Computed values

When Ca2Ag3 in Immm is calculated with r²SCAN+rVV10, the atomic volume is 23.8 Å³ per atom.

We ran SevenNet-0 (machine-learned potential) on Cr5Al4Si in P4/mmm and found that its atomic volume is 12.9 Å³ per atom.

We ran r2SCAN on IrNiIn4 in P4/mmm and found that its DOS near E_F (about ±0.2 eV) is 0.451 states/eV per atom.

When Cs2KCuF6 in Fm-3m (-2.4% isotropic strain within the (111) plane) is calculated with r2SCAN, the max. atomic spin moment m_s is 1.229 Bohr magnetons, the energy relative to the unstrained structure is 4.315 meV per atom and the average in-plane stress (tensile positive) is -1.642 GPa.

We ran PBEsol on ordered Mg0.5Zn0.5GeP2 in I-4 and found that its Debye temperature derived from elastic moduli is 395.9 K.

We ran rigid-ion Morse (force field) on magnesium oxide in P3m1 (at the lattice parameters of ZnO) and found that its lowest q = 0 optical phonon frequency ν_opt (minus sign if imaginary) is 72.04 cm⁻¹.

We ran PBEsol on CaSnS2 in P4/nmm (Pmn2₁ symmetry before optimization) and found that its density is 3.985 g/cc, its average nearest-neighbor distance ⟨d_NN⟩ is 2.821 Å, its length of lattice vector a is 4.029 Å, its c-axis lattice parameter is 11.44 Å and its d_min(Sn–any atom) is 2.849 Å.

When HfVPtS6 in P3m1 is calculated with LDA, the max. atomic spin moment m_s is 1.060 Bohr magnetons.

We ran vdW-DF3-opt1 on BaMgSe2 in P4/mmm (remark: doubtful: the cell and its end members may not have kept one structure) and found that its formation energy referenced to the Fm-3m phases of MgSe and BaSe is 299.6 meV per atom.

When hafnium oxide in C2/m is calculated with mBJ, the calculated E_g is 6.33 eV. Measurements on HfO2 (amorphous) find a band gap of 5.7 eV (electron energy loss spectroscopy).

When Sr2ZnO2I2 in C2/m is calculated with PBEsol, the m_e* is 0.31 m0.

When CuMg2AlS4 in I-4 is calculated with PBEsol, the c33 is 88.34 GPa, the c44 is 35.86 GPa, the Voigt-Reuss-Hill Poisson ratio ν_VRH is 0.347, the speed of sound (longitudinal, polycrystalline) is 6.158 km s⁻¹, the polycrystalline shear wave velocity is 2.982 km s⁻¹ and the Debye temperature derived from elastic moduli is 366.4 K.

When KBaBiI6 in P312 is calculated with PBEsol, the enthalpy of formation is -1.30 eV per atom.

When Ta4NbCN4 in P3m1 is calculated with PBEsol, the atomic volume is 10.7 Å³ per atom.

When MgZn5S4Se2 in P3m1 (+2% biaxial strain in the (0001) plane, other dimensions held) is calculated with HSE06, the calculated min. direct gap is 2.660 eV.

We ran AM05 on C15 TiCo2 in Fd-3m and found that its enthalpy of formation is -0.32 eV per atom.

When ordered ZnSi0.5Ge0.5Sb2 in I-4 is calculated with HSE06, the atomic volume is 28.1 Å³ per atom.

We ran r2SCAN on ordered Ba0.2Sr0.8Te in C2/m and found that its calculated E_g is 2.11 eV.

When Hf2IrPtCu2Al2 in P-4m2 is calculated with r²SCAN+SOC, the DOS near E_F (about ±0.2 eV) is 0.475 states/eV per atom.

We ran PET-OMAD-S (machine-learned potential) on zinc-blende BeSe in F-43m (+1.12% shear strain between [001] and [110]) and found that its energy relative to the unstrained structure is 0.422 meV per atom and its shear stress is 0.719 GPa.

When GaB2P3 in P3m1 is calculated with r²SCAN+D4, the calculated E_g is 0.33 eV.

When ordered TlI0.5Cl0.5 in Amm2 (-1% isotropic strain within the (001) plane) is calculated with rVV10, the energy relative to the unstrained structure is 1.043 meV per atom and the average in-plane stress (tensile positive) is -0.471 GPa.

We ran PET-OMat-S (machine-learned potential) on ErSc3In2N6 in P3m1 and found that its atomic volume is 12.5 Å³ per atom.

When LiCd2GaS4 in I-42m (under biaxial strain of +3% in the (001) plane, other dimensions fixed) is calculated with HSE06 (remark: doubtful: two programs disagree under PBEsol), the min. S–1NN distance is 2.315 Å.

When SrPd5 in P6/mmm is calculated with r2SCAN (remark: without LO-TO splitting), the ω_max(Γ) is 244 cm⁻¹.

When KRbAg2ZrTe4 in P2 is calculated with SevenNet-l3i5 (machine-learned potential), the enthalpy of formation is -0.79 eV per atom.

When HgCd3S3Se in R3m is calculated with B3LYP, the c33 is 86.40 GPa, the c44 is 15.88 GPa, the Voigt-Reuss-Hill Poisson ratio ν_VRH is 0.338, the speed of sound (longitudinal, polycrystalline) is 3.747 km s⁻¹, the polycrystalline shear wave velocity is 1.855 km s⁻¹ and the Debye temperature derived from elastic moduli is 204.8 K.

When Ag2ZnVTe4 in I-4 is calculated with HSE06, the atomic volume is 30.7 Å³ per atom.

When Ti6NiAs2 in P-62m is calculated with r2SCAN, the length of lattice vector a is 6.930 Å, the c-axis lattice parameter is 3.363 Å, the density is 5.886 g/cc and the average nearest-neighbor distance ⟨d_NN⟩ is 2.556 Å.

We ran PBE0 on ordered In0.25Al0.75P0.5As0.5 in Amm2 (ε = +3.6% along [100], all other strain components zero) and found that its calculated E_g is 2.75 eV.

When YMoO3 in Pnma (uniaxially strained by +2.4% along [001]) is calculated with PBEsol (remark: not the ground state), the DOS near E_F (about ±0.4 eV) is 0.508 states/eV per atom, the spin polarization near the Fermi level is 27.01 % and the max. atomic spin moment m_s is 0.466 Bohr magnetons.

When ordered Sr0.5Ca0.5ZnCl4 in I-4 (+1.8% shear, axes [001] and [110]) is calculated with DD-PBE0, the calculated min. direct gap is 7.356 eV.